Computed values

| formula | case | theory | remark | net areal density of W atoms added per cycle at 100 °C [atoms/nm²] |
|---|---|---|---|---|
| W deposition on W(110) by thermal ALD (first pulse W((CH3)3CN)2(N(CH3)2)2, second pulse B2H6) | doses: 10 Pa for 2 s then 100 Pa for 10 s, with 5 s purges | a mean-field microkinetic model on r²SCAN+rVV10//rev-vdW-DF2 (worse than guessing on published processes) | this model missed its lab check; the model has no sink for the precursor's carbon, so any that stays limits growth; no growth of W, with solid BN favoured; that may be false, as this functional puts deposition too far uphill | 0.00 |